Computed values

Ta2AsP (No. 7); DFT (PBEsol); avg. distance from P to its 6 NNs 2.553 Å; avg. distance from As to its 6 NNs 2.570 Å